Simulation summary

Formula	Space group	System	Method	Remark	Result
MgO:Be (rock salt, 4 Be_Mg in 16 f.u.)	-	one quasi-random cell, (111) film at +1% biaxial strain, space group P1, pseudocubic axes a ≤ b ≤ c, single domain at 0 K and fixed strain	PBEsol	the same calculation in r2SCAN+rVV10 missed its lab check; for one orientation of the dopants; r2SCAN+rVV10 misses the rise in permittivity seen in real (Be,Mg)O films	directionally averaged static relative permittivity εr 10.5; static dielectric constant εs normal to the film plane 9.84; static k-value in the a direction 10.1; static dielectric constant along b 10.5; c-axis static dielectric constant 10.8
gaseous CoH(CO)	-	name: carbonylhydridocobalt	ωB97M-V//ωB97X-D3(BJ)	-	ground-state spin multiplicity (2S + 1) 3
HfF4 (100) with one HfF4 unit added	-	ligand transfer F* + SiCl2(CH3)2 → Cl* + SiFCl(CH3)2, which hands Cl to the added Hf atom (originally bonded to 6 F), 1.52 nm² cell	r2SCAN+rVV10	-	TS Bader partial charge on the reacting Hf atom 2.86 e; TS Bader partial charge on the reacting F atom -0.80 e; TS Bader partial charge on the reacting Si atom 2.93 e; TS Bader partial charge on the reacting Cl atom -0.66 e
ZnCu2Zr3	Fd-3m	r2SCAN structure	HSE06 + Boltzmann transport with a constant mean free path	the same calculation in r2SCAN missed its lab check	weak-field ordinary Hall coefficient at 295 K -2.06 ×10⁻¹⁰ m³/C
gaseous SI2⁺	-	doublet, cation of: sulfur diiodide	ωB97X-D3(BJ)	-	ZPE correction 0.058 eV
Al(CH3CH(CH2)CH3)3Cl* + TaCl4* → Al(CH3CH(CH2)CH3)2Cl* + Ta(CH3CH(CH2)CH3)Cl4* on the Al-terminated Al3Ta(110) surface	-	-	rev-vdW-DF2	the surface itself rearranges	Al-C bond length in the transition state (breaking bond) 2.32 Å; dTS(C-Ta), forming bond 2.52 Å; magnitude of the TS imaginary frequency with the slab atoms held fixed 318 cm-1; net QTAIM charge on the adsorbate in the transition state -2.61 e; change in forward activation energy on including zero-point energy 0.06 eV
Ru(CO)2 adsorbed on Ru(0001) with an O precoverage of 11.8 nm⁻²	-	1.02 nm² cell	rev-vdW-DF2	-	q_Bader(ads) 0.47 e; adsorption-induced work function shift Δφ -0.38 eV; highest harmonic vibrational frequency of the adsorbate 2023 cm-1
V(C5H5)2 in solid form	-	molecular crystal, space group P21/c, 2 formula units per primitive cell	rev-vdW-DF2	this method missed its lab check on differences between like compounds	zero-point energy change on sublimation -3.2 kJ/mol